Calculated properties

ferroelectric orthorhombic hafnia, substitutional Y on the Hf site paired with the H interstitial (Y_Hf–H_i), charge +1, spin 1/2, about C1 symmetry, nucleus: O with 3 Hf at 2.08 to 2.18 Å and 1 Y at 3.06 Å, 2.72 Å from the atom with the most spin; PBEsol on HSE06 geometries (remark: the electron may be partly the host's own); a_iso(¹⁷O) -6.12 MHz; uniaxial hyperfine constant b of the oxygen-17 nucleus (A∥ = a + 2b) -13.1 MHz; eQV_zz/h at the ¹⁷O nucleus 0.82 MHz; site spin magnetisation (Voronoi-cell integration) 0.083 electrons